Calculated properties

Crystal & Case & Functional & Remark & Arrhenius activation energy of the gaseous product's desorption step, 250 °C [eV] & lg(A/s⁻¹), desorption of the gaseous product, T = 250 °C & log10 k$_{des}$ (k$_{des}$ in s⁻¹) for the gaseous product at 250 °C \\
\hline
methylated amorphous SiO$_{2}$ as a model for SiOCH, with 2.8 Si–CH$_{3}$ nm⁻² and 1.4 OH nm⁻² & reaction O-H* + Zr(NMe2)4 → O-Zr(NMe2)3* + HNMe2 (Zr(NMe2)4 = tetrakis(dimethylamido)zirconium), 1.45 nm² periodic slab, gas held at 10 Pa & transition-state theory on r²SCAN+rVV10 & not checked against measurements; an upper limit; one patch of a glass that a learned potential made; the slab may have a lower form & 0.64 & 17.5 & 11.3 \\